compound; symmetry; method; average volume per atom [A^3/atom]
Cs2SnIBr5; I4mm; r2SCAN+rVV10; 36.5
Cs4BaPu3O12; R-3; r2SCAN+U; 18.3